{"compound": "low-density amorphous InGaZnO4 (5.53 g/cm³)", "system": "O atom (bonded to 2 In, 1 Ga and 1 Zn; to 1 In, 1 Ga and 1 Zn without the defect; 3.45 Å from the defect) at interstitial H (charge -1; as H on metal; nearest metals In at 1.7 Å, Zn at 2.7 Å, In at 2.7 Å, Zn at 3.9 Å and Ga at 3.9 Å)", "method": "LAK on r²SCAN geometries", "remark": "such values missed their lab check; a learned potential made the glass; usually not the lowest form at this charge; includes a lasting rearrangement of the glass", "¹⁷O NMR quadrupolar coupling parameter C_Q [MHz]": 3.55}
{"compound": "Ga2O3 in the amorphous state", "system": "O atom (bonded to 3 Ga at 1.84 to 2.02 Å), non-defective cell, melt-quench realization 3", "method": "r²SCAN with semicore states", "remark": "such values missed their lab check; a learned potential made the glass", "¹⁷O NMR quadrupolar coupling parameter C_Q [MHz]": 4.87}
{"compound": "amorphous In-Ga-Zn oxide (In:Ga:Zn = 1:3:2)", "system": "O atom (bonded to 1 In, 1 Ga and 2 Zn at 1.87 to 2.21 Å), defect-free, quenched sample 4", "method": "LAK on r²SCAN geometries", "remark": "such values missed their lab check; a learned potential made the glass", "¹⁷O NMR quadrupolar coupling parameter C_Q [MHz]": 2.40}
{"compound": "amorphous In-Ga-Zn oxide (In:Ga:Zn = 1:2:1)", "system": "O atom (bonded to 1 In and 2 Ga; 3.80 Å from the defect) at an O vacancy holding two H (charge +2; as one H on metal and a hydroxyl; the missing O was bonded to 1 Ga and 3 Zn; nearest metals Zn at 1.8 Å, Zn at 1.9 Å, Zn at 2.1 Å, Ga at 2.4 Å and In at 3.4 Å)", "method": "HSE06 on r²SCAN geometries", "remark": "such values missed their lab check; a learned potential made the glass", "¹⁷O NMR quadrupolar coupling parameter C_Q [MHz]": 5.55}
{"compound": "a-InGaZnO (In:Ga:Zn = 1:3:6)", "system": "O atom (bonded to 3 Ga and 1 Zn; to 2 Ga and 1 Zn without the defect; 2.95 Å from the defect) at an O vacancy (charge 0; the missing O was bonded to 1 Ga and 3 Zn; nearest metals Zn at 1.5 Å, Zn at 1.6 Å, Zn at 1.9 Å, Ga at 2.6 Å and Zn at 3.1 Å)", "method": "DFT (r2SCAN)", "remark": "such values missed their lab check; a learned potential made the glass; includes a lasting rearrangement of the glass", "¹⁷O NMR quadrupolar coupling parameter C_Q [MHz]": -3.77, "EFG asymmetry parameter η": 0.42}
{"compound": "amorphous In2O3", "system": "O atom (bonded to 3 In; 3.11 Å from the defect) at an O vacancy holding one H (charge -1; as H on metal; the missing O was bonded to 3 In; nearest metals In at 1.4 Å, In at 1.9 Å, In at 2.3 Å, In at 3.1 Å and In at 3.8 Å)", "method": "LAK on r²SCAN geometries", "remark": "such values missed their lab check; a learned potential made the glass; metals trap two of the electrons, and in HSE06 such forms are almost never as stable as charge +1", "¹⁷O NMR quadrupolar coupling parameter C_Q [MHz]": 4.82}
{"compound": "amorphous In-Ga-Zn oxide (In:Ga:Zn = 10:1:1)", "system": "O atom (bonded to 4 In; 2.68 Å from the defect) at an O vacancy (charge +2; the missing O was bonded to 4 In; nearest metals In at 2.3 Å, In at 2.4 Å, In at 2.4 Å, In at 2.8 Å and In at 3.4 Å)", "method": "HSE06 on r²SCAN geometries", "remark": "such values missed their lab check; a learned potential made the glass; the sign means little, as η is near 1", "¹⁷O NMR quadrupolar coupling parameter C_Q [MHz]": 2.21}
{"compound": "amorphous In-Ga-Zn oxide (In:Ga:Zn = 1:4:1)", "system": "O atom (bonded to 1 In, 1 Ga and 1 Zn; 3.08 Å from the defect) at interstitial H (charge +1; as a hydroxyl; nearest metals In at 2.5 Å, In at 2.7 Å, Ga at 3.0 Å, In at 3.2 Å and In at 3.3 Å)", "method": "HSE06 on r²SCAN geometries", "remark": "such values missed their lab check; a learned potential made the glass", "¹⁷O NMR quadrupolar coupling parameter C_Q [MHz]": 5.46}
{"compound": "a-InGaZnO (In:Ga:Zn = 1:1:2)", "system": "O atom (bonded to 1 In and 2 Zn; 3.97 Å from the defect) at interstitial H (charge +1; as a hydroxyl; nearest metals Zn at 2.4 Å, Zn at 2.6 Å, Zn at 2.9 Å, In at 2.9 Å and In at 3.4 Å)", "method": "DFT (r2SCAN)", "remark": "such values missed their lab check; a learned potential made the glass", "¹⁷O NMR quadrupolar coupling parameter C_Q [MHz]": 4.98, "EFG asymmetry parameter η": 0.60}
{"compound": "amorphous In-Ga oxide (In:Ga = 1:5)", "system": "O atom (bonded to 2 In and 2 Ga at 1.84 to 2.64 Å), defect-free, quenched sample 2", "method": "HSE06 on r²SCAN geometries", "remark": "such values missed their lab check; a learned potential made the glass; the sign means little, as η is near 1", "¹⁷O NMR quadrupolar coupling parameter C_Q [MHz]": -3.07}
{"compound": "a-InGaZnO (In:Ga:Zn = 4:2:3)", "system": "O atom (bonded to 1 In, 1 Ga and 1 Zn; 2.84 Å from the defect) at interstitial H (charge -1; as H on metal; nearest metals Ga at 1.6 Å, Zn at 2.0 Å, In at 2.7 Å, Zn at 3.0 Å and Zn at 3.3 Å)", "method": "HSE06 on r²SCAN geometries", "remark": "such values missed their lab check; a learned potential made the glass; usually not the lowest form at this charge", "¹⁷O NMR quadrupolar coupling parameter C_Q [MHz]": 6.67}
{"compound": "amorphous In-Zn oxide (In:Zn = 1:1)", "system": "O atom (bonded to 3 In; 1.50 Å from the defect) at interstitial H (charge +1; as a hydroxyl; nearest metals Zn at 2.2 Å, Zn at 2.4 Å, Zn at 2.5 Å, In at 2.6 Å and In at 2.7 Å)", "method": "DFT (r2SCAN)", "remark": "such values missed their lab check; a learned potential made the glass; includes a lasting rearrangement of the glass", "¹⁷O NMR quadrupolar coupling parameter C_Q [MHz]": 3.97, "EFG asymmetry parameter η": 0.59}